Calculated properties

Calculations on Ba$_3$Ge$_2$B$_6$O$_{16}$ [#2] with r2SCAN yield a shear modulus of 43 GPa and a Young's modulus of elasticity of 111 GPa.
Calculations on Nd5Se7 [C2/m] with r2SCAN yield a shear modulus of 30 GPa and a Young's modulus of elasticity of 77 GPa.
With r²SCAN+rVV10, we obtain for SrAg$_2$GeTe$_4$ [#23] a shear modulus of 13 GPa and a Young's modulus of elasticity of 34 GPa.
Calculations on ordered GaSb$_{0.75}$P$_{0.25}$ [#215] with r²SCAN+rVV10 yield a shear modulus of 39 GPa and a Young's modulus of elasticity of 96 GPa.
Calculations on BaSrGdBiO$_6$ [#2] with r2SCAN yield a shear modulus of 62 GPa and a Young's modulus of elasticity of 160 GPa.
Calculations on Cs2Sn2O3 [Pnma] with r²SCAN+rVV10 yield a shear modulus of 11 GPa and a Young's modulus of elasticity of 27 GPa.
With r2SCAN, we obtain for Zn$_3$Te$_2$Se [#44] a shear modulus of 27 GPa and a Young's modulus of elasticity of 69 GPa.
With r²SCAN+rVV10, we obtain for mercury beryllium selenide (Hg$_3$BeSe$_4$) [#121] a shear modulus of 19 GPa and a Young's modulus of elasticity of 50 GPa.
Calculations on HgGeTe [#156] with r²SCAN+rVV10 yield a shear modulus of 13 GPa and a Young's modulus of elasticity of 34 GPa.
Calculations on SbTeSe4 [P2/m] with r²SCAN+rVV10 yield a shear modulus of 15 GPa and a Young's modulus of elasticity of 39 GPa.
With r2SCAN, we obtain for Nb6Mo5Pt [Immm] a shear modulus of 94 GPa and a Young's modulus of elasticity of 247 GPa.
With r2SCAN, we obtain for Y$_3$Au$_4$Ga$_7$ intermetallic [#71] a shear modulus of 41 GPa and a Young's modulus of elasticity of 107 GPa.
With r²SCAN+rVV10, we obtain for lithium barium magnesium germanide (Li$_2$BaMg$_2$Ge$_2$) [#166] a shear modulus of 34 GPa and a Young's modulus of elasticity of 80 GPa.
Calculations on tetradymite (Bi2Te2S) [R-3m] with r²SCAN+rVV10 yield a shear modulus of 19 GPa and a Young's modulus of elasticity of 46 GPa.
With r2SCAN, we obtain for Be$_2$(BO$_3$)F [#167] a shear modulus of 57 GPa and a Young's modulus of elasticity of 149 GPa.
Calculations on Ca$_3$LaCr$_2$Ti$_2$O$_{12}$ [#1] with r²SCAN+U yield a shear modulus of 107 GPa and a Young's modulus of elasticity of 269 GPa.
With r2SCAN, we obtain for ScCu$_3$Al$_2$ intermetallic [#194] a shear modulus of 68 GPa and a Young's modulus of elasticity of 172 GPa.
Calculations on cubic Ca$_2$Si with r2SCAN yield a shear modulus of 27 GPa and a Young's modulus of elasticity of 66 GPa.
Calculations on ZrRhCu [Pnma] with r2SCAN yield a shear modulus of 39 GPa and a Young's modulus of elasticity of 109 GPa.
Calculations on rubidium copper tantalum telluride (RbCu$_2$TaTe$_4$) [#40] with r2SCAN yield a shear modulus of 9 GPa and a Young's modulus of elasticity of 24 GPa.
With r2SCAN, we obtain for CaPdAu2 [P4/mmm] (no spin) a shear modulus of 24.7 GPa and a Young's modulus of elasticity of 68.5 GPa.
With r2SCAN, we obtain for melilite-type Sr$_2$MgGe$_2$O$_7$ a shear modulus of 39 GPa and a Young's modulus of elasticity of 101 GPa.
With r²SCAN+rVV10, we obtain for TaSbO$_5$ [#9] a shear modulus of 87 GPa and a Young's modulus of elasticity of 219 GPa.
With r2SCAN, we obtain for Cu$_2$Ag$_3$ intermetallic [#129] a shear modulus of 32 GPa and a Young's modulus of elasticity of 88 GPa.
Calculations on TlTeI$_3$ [#14] with r²SCAN+rVV10 yield a shear modulus of 6 GPa and a Young's modulus of elasticity of 15 GPa.
With r2SCAN, we obtain for Ta5W11 [Pm] a shear modulus of 124 GPa and a Young's modulus of elasticity of 324 GPa.
Calculations on ScSbS$_3$ [#11] with r2SCAN yield a shear modulus of 15 GPa and a Young's modulus of elasticity of 37 GPa.
Calculations on lithium iron fluoride (Li$_3$FeF$_6$) [#148] with r2SCAN yield a shear modulus of 19 GPa and a Young's modulus of elasticity of 51 GPa.
Calculations on vanadium carbide (V$_2$C) [#164] with r2SCAN yield a shear modulus of 98 GPa and a Young's modulus of elasticity of 258 GPa.
With r²SCAN+rVV10, we obtain for LaIrIn$_4$ intermetallic [#63] a shear modulus of 36 GPa and a Young's modulus of elasticity of 94 GPa.
With r²SCAN+rVV10, we obtain for cadmium gallium selenide (CdGa$_2$Se$_4$) [#87] a shear modulus of 13 GPa and a Young's modulus of elasticity of 33 GPa.
Calculations on orthorhombic LiGaS$_2$ with r2SCAN yield a shear modulus of 24 GPa and a Young's modulus of elasticity of 62 GPa.